{"compound": "diamond cubic Si", "space_group": "Fd-3m", "system": "interstitial Nb, charge +1, spin 1, about C3v symmetry, nucleus: Si with 4 Si at 2.33 to 2.36 Å, 4.82 Å from the atom with the most spin, mean of 3 alike", "method": "r²SCAN on HSE06 geometries", "remark": "sensitive to the k-mesh; the isotropic part lacks core polarization", "²⁹Si isotropic hf coupling (Axx + Ayy + Azz)/3 [MHz]": -15.8, "b(²⁹Si) (A∥ = a + 2b) [MHz]": -1.93}